Calculated properties

1. W4S7Se (Pm): PBE+D3(BJ) lattice constant a 5.487 Å, lattice constant b 3.169 Å, lattice constant c 12.24 Å, β of the conventional cell 90.02 °